Computed values

According to r²SCAN shifted to the HSE06 gap, AgGe2O2(AsO4) (C2/c) has a n (λ = 589 nm, E at 24° to a) of 1.91, a nb(589 nm) of 1.94 and a refractive index n for 589 nm light polarised at 39° to the c axis of 2.03.
According to r²SCAN shifted to the HSE06 gap, Tl2PaTaO8 (Cmmm) has a RI at 589 nm (along a) of 2.33, a nb(589 nm) of 2.12 and a refractive index at 589 nm for light polarized along c of 2.35.
According to r²SCAN shifted to the HSE06 gap with spin–orbit coupling, LiInI4 (P2_1/c) has a nb(589 nm) of 2.14, a refractive index n for 589 nm light polarised at 33° to the c axis of 2.19 and a n (λ = 589 nm, E at 36° to a) of 2.25.
At the r²SCAN+rVV10 shifted to the HSE06 gap level, Na2YSbSe4 (P2/m) shows a n (λ = 589 nm, E nearly ⊥ ab) of 3.00, a nb(589 nm) of 3.49 and a n (λ = 589 nm, E at 7° to a) of 3.54.
At the r²SCAN shifted to the HSE06 gap level, KGaSn2F8 (P-1) shows a n(589 nm) at 33° from the b axis of 1.61, a n (λ = 589 nm, E at 12° to a) of 1.64 and a refractive index n for 589 nm light polarised at 49° to the c axis of 1.65.
According to r²SCAN+rVV10 shifted to the HSE06 gap, NaIBr (C2/m) has a nb(589 nm) of 1.75, a refractive index n for 589 nm light polarised at 22° to the c axis of 1.77 and a n (λ = 589 nm, E at 16° to a) of 2.89.
According to r²SCAN shifted to the HSE06 gap, NaCuCl2 (Pnma) has a RI at 589 nm (along a) of 1.74, a nb(589 nm) of 1.70 and a refractive index at 589 nm for light polarized along c of 1.77.
At the r²SCAN+rVV10 shifted to the HSE06 gap level, TlSbSe2 (P2_1/m) shows a n (λ = 589 nm, E nearly ⊥ ab) of 4.19, a n (λ = 589 nm, E at 6° to a) of 5.23 and a nb(589 nm) of 5.62.
According to r²SCAN+U shifted to the HSE06 gap, K3Ti8O17 (Cm) has a n(589 nm) for E ⊥ bc of 1.49, a nb(589 nm) of 2.05 and a refractive index at 589 nm for light polarized along c of 2.33.
At the r²SCAN+rVV10 shifted to the HSE06 gap level, Ba2GaGeP (P21/m) shows a nb(589 nm) of 2.75, a refractive index n for 589 nm light polarised at 32° to the c axis of 3.25 and a n (λ = 589 nm, E at 49° to a) of 3.43.
According to r²SCAN+U shifted to the HSE06 gap, TlSr3NiO6 (C2/c) has a refractive index n for 589 nm light polarised at 10° to the c axis of 2.09, a nb(589 nm) of 2.19 and a n (λ = 589 nm, E at 11° to a) of 2.37.
According to r²SCAN shifted to the HSE06 gap, CaFe2O4-type BaHo2O4 has a RI at 589 nm (along a) of 1.97, a nb(589 nm) of 2.00 and a refractive index at 589 nm for light polarized along c of 1.98.
According to r²SCAN+rVV10 shifted to the HSE06 gap, Ba2CeNpS6 (P2_1/c) has a n (λ = 589 nm, E at 16° to a) of 2.80, a refractive index n for 589 nm light polarised at 51° to the c axis of 2.83 and a nb(589 nm) of 2.84.
According to r²SCAN shifted to the HSE06 gap, pseudo-hollandite RbCr5Se8 has a refractive index n for 589 nm light polarised at 16° to the c axis of 2.98, a nb(589 nm) of 3.34 and a n (λ = 589 nm, E at 31° to a) of 3.61.
According to r²SCAN+U shifted to the HSE06 gap, K3CeCl6 (R-3) has a refractive index at 589 nm (E ⊥ c) of 1.51 and a refractive index at 589 nm for light polarized along c of 1.52.
At the r²SCAN shifted to the HSE06 gap level, AmReH9 (P63/mmc) shows a refractive index at 589 nm (E ⊥ c) of 2.42 and a refractive index at 589 nm for light polarized along c of 1.70.